Computed values

Task: estimate the r2SCAN result for HfLa2Pt4Si3 (P-4m2, No. 115).
Answer: states at Fermi level with spin-orbit coupling 0.54 per eV per atom and cohesive energy with spin-orbit coupling 5.97 eV/atom

Q: What does r2SCAN give for MnCoRuGe (F-43m)?
A: The states at the Fermi level is 0.34 per eV per atom.

Task: estimate the r2SCAN+U result for AlMgO4V (Imma, No. 74).
Answer: net moment 0.0 μB per atom

Task: estimate the r2SCAN result for Cu2GaPd4 (P1, No. 1).
Answer: volume 14 Å³ per atom